Simulation summary

When the (110) surface of BaSrCa2S4 [Imma] (ending in BaSrCa2S4 over BaSrCa2S4, from the bulk band edges) is calculated with hybrid DFT (HSE06), the EA is 1.96 eV.
We ran hybrid DFT (HSE06) on substitutional Be on the Si site in 4H-SiC and found that its total magnetic moment in charge state -1 is 1 μB and its total magnetic moment in charge state -2 is 0 μB.
When Br2 Pu1 S2 [C2/m, monoclinic] is calculated with r2SCAN+rVV10, the total magnetic moment per atom is 0.00 μB/atom.
When a (001) slab of Br3 Ca1 K1 [Pnma, orthorhombic] (outermost layer 2 Br, subsurface Br, from the bulk band edges) is calculated with r2SCAN+rVV10, the EA is 1.85 eV.
When Mg on Cu's site in Cu2CdSnSe3S [Cm] (in the growth that favours it most) is calculated with r2SCAN with HSE06 band edges, the midgap formation energy is 0.40 eV.
When a chemically disordered alloy of Pt0.267Mg0.733S [Fm-3m, cubic] is calculated with DFT (r2SCAN) (remark: The cell didn't keep the structure that is given, since its atoms lie 0.33 Å (rms) from their sites, so its values are those of a distorted form), the atomic volume is 18.0 A^3/atom.
When O vacancy in BaSr2AlO4F [I4/mcm] is calculated with hybrid DFT (HSE06), the (+2/+1) double donor level above the valence band is 2.45 eV, the (+2/+1) double donor level below the conduction band is 3.67 eV, the (+1/0) donor level above the valence band is 3.28 eV, the (+1/0) donor level below the conduction band is 2.84 eV, the (0/-1) acceptor level above the valence band is 5.97 eV and the (0/-1) acceptor level below the conduction band is 0.15 eV.
We ran r2SCAN with HSE06 band edges on an O-site vacancy in As3 Hf2 Na1 O12 [R-3c, rhombohedral] (at (0.01, 0.19, 0.19), Wyckoff 36f, defect E_form minimized over allowed chemical potentials) (remark: further charges may be stable) and found that its midgap formation energy is 0.98 eV.
When F on Se's site in ZnIn2Te3Se [P1] is calculated with r2SCAN+rVV10 with HSE06 band edges, the zero-phonon line for electron capture in charge state 0 is 1.14 eV, the lattice reorganization energy λ (e⁻ capture, initial q = 0) is 0.78 eV, the average phonon energy ⟨ħω⟩ for electron trapping at a defect of charge 0 is 16 meV, the lower bound on the electron–phonon coupling strength (Huang–Rhys S) for electron capture at defect charge 0 is 49.1 and the classical ΔEb for nonradiative electron capture at charge 0 is 0.04 eV.
When a (10-1) slab of Al1 N3 Sr3 [P2_1/c, monoclinic] (outermost layer 2 Sr, subsurface SrAl) is calculated with DFT (r2SCAN), the γ_surf is 0.96 J/m².
When a Zr-site vacancy in ordered Hf0.5Zr0.5O2 [Cmmm, orthorhombic] is calculated with hybrid DFT (HSE06), the (+2/+1) double donor level above the valence band is 0.16 eV, the (+2/+1) double donor level below the conduction band is 5.14 eV, the (+1/0) donor level above the valence band is 1.01 eV, the (+1/0) donor level below the conduction band is 4.30 eV, the (0/-1) acceptor level above the valence band is 1.19 eV and the (0/-1) acceptor level below the conduction band is 4.11 eV.
We ran hybrid DFT (HSE06) on a (110) slab of alpha-P3N5 [C2/c, monoclinic] (outermost layer half a plane of P2N4, subsurface P, from the bulk band edges) and found that its EA is 1.90 eV.
When migration of the In interstitial in O3 Sc2 [Ia-3, cubic] (bixbyite, +3 charge state) is calculated with DFT (r2SCAN), the 3D migration barrier is 1.49 eV.
When a small electron polaron in La1 P3 Si1 [P2_1/c, monoclinic] is calculated with DFT (r2SCAN) (remark: no self-trapped carrier was found), the polaron binding energy is 0.00 eV.
When substitutional P on the Si site in okayamalite (Ca2SiB2O7) (under the most favorable growth conditions for the defect) is calculated with r2SCAN with HSE06 band edges, the formation energy E_f of the defect with charge +1 for a Fermi level at the top of the valence band is -2.76 eV, the formation energy E_f of the defect with charge 0 for a Fermi level at the top of the valence band is 3.44 eV, the formation energy E_f of the defect with charge -1 for a Fermi level at the top of the valence band is 8.31 eV, the formation energy E_f of the defect with charge -2 for a Fermi level at the top of the valence band is 15.11 eV and the formation energy E_f of the defect with charge -3 for a Fermi level at the top of the valence band is 21.92 eV.
We ran DFT (r2SCAN) on a (112) slab of Ba1 Ga4 [I4/mmm, tetragonal] (outermost layer Ga, subsurface BaGa2) and found that its γ_surf is 0.71 J/m².
When a self-trapped electron in Sr2ZnN2 [I4/mmm] is calculated with DFT (r2SCAN) (remark: no self-trapped carrier was found), the polaron binding energy is 0.00 eV.
We ran DFT (r2SCAN) on substitutional N on the O site neighboring substitutional Ta on the Hf site in baddeleyite-type HfO2 (remark: N_O–Ta_Hf(+6) has rearranged away from the named sites; N_O–Ta_Hf(+6) may not be converged; N_O(+5) may not be converged) and found that its binding energy of the complex for N_O^{+5} + Ta_Hf^{+1} → (N_O–Ta_Hf)^{+6} (energy released on pairing) is -1.23 eV.
When the (101) surface of Sc3FeC4 [Immm] (ending in Sc over 2 C) is calculated with DFT (r2SCAN), the vacuum work function is 2.09 eV.
When a (10-10) slab of Ba3 Hf1 O9 Sn2 [P-3m1, trigonal] (outermost layer half a plane of O, subsurface BaSnO, 2 O and BaHfO, from the bulk band edges) is calculated with hybrid DFT (HSE06), the VBM depth below vacuum is 7.17 eV.
When migration of the Br interstitial in As1 Ga1 (zinc-blende, -1 charge state) is calculated with RPA+ on r2SCAN's orbitals (remark: not checked against measurements), the 3D migration barrier is 0.84 eV.
When Eu on Ba's site in BaB2Se4 [Cccm] is calculated with r2SCAN+rVV10 with HSE06 band edges, the (+1/0) donor level above the valence band is 0.42 eV and the (+1/0) donor level below the conduction band is 2.12 eV.
We ran r2SCAN+U on a chemically disordered alloy of CaCr0.5V1.5O4 [P2_1/c, monoclinic] and found that its atomic volume is 10.5 A^3/atom.
We ran r2SCAN+rVV10 with HSE06 band edges on a Te-site vacancy in S2 Sr3 Te1 [Immm, orthorhombic] (under the most favorable growth conditions for the defect) (remark: further charges may be stable) and found that its formation energy E_f of the defect with charge +2 for a Fermi level at the top of the valence band is -3.00 eV, its formation energy E_f of the defect with charge +1 for a Fermi level at the top of the valence band is -2.02 eV and its formation energy E_f of the defect with charge 0 for a Fermi level at the top of the valence band is 0.16 eV.
We ran DFT (r2SCAN) on the (131) surface of Sc2Se3 [C2/c] (ending in Sc2Se3 over Sc2Se3) and found that its change in distance of the outermost Sc atoms from the slab midplane on relaxation is -0.14 Å.
We ran DFT (r2SCAN) on a (111) slab of C15 LaNi2 [Fd-3m, cubic] (outermost layer half a plane of La, subsurface Ni) and found that its vacuum work function is 3.09 eV.
When a (110) slab of Cl5 Pu1 Rb2 [Pnma, orthorhombic] (outermost layer Cl, subsurface Cl) is calculated with r2SCAN+rVV10, the γ_surf is 0.31 J/m².
We ran hybrid DFT (HSE06) on a (110) slab of åkermanite-type Ba2CoGe2O7 (outermost layer Ba, subsurface 2 O, from the bulk band edges) and found that its VBM depth below vacuum is 4.41 eV.
When Hf2 S6 Te1 [C2/m, monoclinic] is calculated with hybrid DFT (HSE06), the calculated Eg (1L) is 2.10 eV.
We ran r2SCAN with HSE06 band edges on substitutional F on the O site in scheelite CaWO4 (under the most favorable growth conditions for the defect) and found that its midgap formation energy is 0.40 eV.
We ran DFT (r2SCAN) on a (100) slab of C1 La3 Tl1 [Pm-3m, cubic] (outermost layer LaTl, subsurface La2C) and found that its vacuum work function is 2.81 eV.
When a (30-1) slab of As3 Mg2 P1 Si2 [C2, monoclinic] (outermost layer As, subsurface Mg2Si2AsP) is calculated with DFT (r2SCAN), the height of occupied surface states above the valence-band maximum (VBM) is 0.16 eV, the empty surface state depth below EC is 0.45 eV and the tensile surface stress τ averaged over in-plane directions is 0.5 N/m.